First-principles data

## gas-phase reaction PMe2(CF3) → PMe2 + CF3
ωB97M-V//PBE0-D3(BJ) results
BDE at 298 K: 327.9 kJ mol⁻¹
G(products) − G(reactants) at 298 K and 1 bar: 273 kJ mol⁻¹
G(products) − G(reactants) at 500 K and 1 bar: 235 kJ mol⁻¹
G(products) − G(reactants) at 700 K and 1 bar: 199 kJ mol⁻¹

## gas-phase reaction TaCl4(OAc) → TaCl4 + OAc
r2SCAN-D4//PBE0-D3(BJ) results
remark: not checked against measurements
BDE at 298 K: 392.3 kJ mol⁻¹

## gas-phase reaction Hf(GeH3)Cl3 → HfCl3 + GeH3
ωB97M-V//PBE0-D3(BJ) results
remark: not checked against measurements
BDE at 298 K: 247.2 kJ mol⁻¹
G(products) − G(reactants) at 298 K and 1 bar: 201 kJ mol⁻¹
G(products) − G(reactants) at 500 K and 1 bar: 168 kJ mol⁻¹
G(products) − G(reactants) at 700 K and 1 bar: 135 kJ mol⁻¹

## gas-phase reaction Ga(MeCp)3 → Ga(MeCp)2 + MeCp
r2SCAN-D4//PBE0-D3(BJ) results
remark: not checked against measurements
BDE at 298 K: 224.5 kJ mol⁻¹

## gas-phase reaction Pd(acac)2 → Pd(acac) + acac, acac: acetylacetonato
ωB97M-V//PBE0-D3(BJ) results
remark: not checked against measurements; unsure, as CCSD(T) disagrees
BDE at 298 K: 323.4 kJ mol⁻¹
G(products) − G(reactants) at 298 K and 1 bar: 253 kJ mol⁻¹
G(products) − G(reactants) at 500 K and 1 bar: 203 kJ mol⁻¹
G(products) − G(reactants) at 700 K and 1 bar: 153 kJ mol⁻¹

## gas-phase reaction P(tBu)Cl2 → PCl2 + tBu
ωB97M-V//PBE0-D3(BJ) results
BDE at 298 K: 274.5 kJ mol⁻¹
G(products) − G(reactants) at 298 K and 1 bar: 214 kJ mol⁻¹
G(products) − G(reactants) at 500 K and 1 bar: 173 kJ mol⁻¹
G(products) − G(reactants) at 700 K and 1 bar: 133 kJ mol⁻¹

## gas-phase reaction SiH3(hfac) → SiH3 + hfac, hfac: hexafluoroacetylacetonato
PBE0-D3(BJ) results
remark: not checked against measurements
BDE at 298 K: 386.6 kJ mol⁻¹
ΔS(298 K, 1 bar) for the reaction: 180 J/(mol K)

## gas-phase reaction AlF → Al + F
PBE0-D3(BJ) results
remark: not checked against measurements
BDE at 298 K: 650.6 kJ mol⁻¹
ΔS(298 K, 1 bar) for the reaction: 108 J/(mol K)

## gas-phase reaction ScCl2(NH2) → ScCl2 + NH2
ωB97M-V//PBE0-D3(BJ) results
remark: not checked against measurements
BDE at 298 K: 419.2 kJ mol⁻¹
G(products) − G(reactants) at 298 K and 1 bar: 374 kJ mol⁻¹
G(products) − G(reactants) at 500 K and 1 bar: 342 kJ mol⁻¹
G(products) − G(reactants) at 700 K and 1 bar: 312 kJ mol⁻¹

## gas-phase reaction BF3(NH3) → BF3 + NH3
ωB97M-V//PBE0-D3(BJ) results
remark: this method missed its lab check
BDE at 298 K: 84.3 kJ mol⁻¹
G(products) − G(reactants) at 298 K and 1 bar: 41 kJ mol⁻¹
G(products) − G(reactants) at 500 K and 1 bar: 11 kJ mol⁻¹
G(products) − G(reactants) at 700 K and 1 bar: -18 kJ mol⁻¹

## the gas-phase reaction Zr(iPr)4 → Zr(iPr)3 + iPr
r2SCAN-D4//PBE0-D3(BJ) results
remark: not checked against measurements
BDE at 298 K: 242.6 kJ mol⁻¹

## gas-phase reaction Fe(tfac)2 → Fe(tfac) + tfac, tfac: trifluoroacetylacetonato
PBE0-D3(BJ) results
remark: not checked against measurements; a ground state's spin is unsure
BDE at 298 K: 500.1 kJ mol⁻¹
ΔS(298 K, 1 bar) for the reaction: 210 J/(mol K)